DFT results

| Crystal | Symmetry | measured | Method | Result |
|---|---|---|---|---|
| CuTi₄Se₈ | P3̄m1 | - | DFT-PBEsol | mass density 5.77 g/cm3; decomposition energy ΔE_d (compound minus competing phases) 0 meV atom⁻¹; electronic density of states at the Fermi level N(E_F) 0.44 per eV per atom |
| Ti₂CdC | P6₃/mmc | - | DFT-PBEsol | mass density 6.28 g/cm3; decomposition energy ΔE_d (compound minus competing phases) 18 meV atom⁻¹; electronic density of states at the Fermi level N(E_F) 0.56 per eV per atom |
| Li₂MnF₅ | C2/c | - | r2SCAN+U | mass density 3.24 g/cm3; decomposition energy ΔE_d (compound minus competing phases) -1 meV atom⁻¹ |
| silver tetracyanoborate | P4̄3m | density = 1.964 g/cm³ (cubic, X-ray density) | DFT-r2SCAN | mass density 1.95 g/cm3; decomposition energy ΔE_d (compound minus competing phases) 585 meV atom⁻¹; cohesive energy of the solid 5.56 eV atom⁻¹ |